At the r2SCAN on HSE06 geometries level, interstitial Rh in monoclinic HfO2 (P21/c) (charge +2, spin 1/2, about Ci symmetry, nucleus: O with 1 Rh at 2.00 Å and 3 Hf at 2.13 to 2.21 Å, 2.0 Å from the atom with the most spin, mean of 2 alike) (remark: in a test radical the isotropic part was over 25% off the all-electron value) shows an isotropic ¹⁷O hyperfine constant A_iso of -4.29 MHz and an anisotropic part b of the ¹⁷O hyperfine interaction (A∥ = a_iso + 2b) of -3.68 MHz.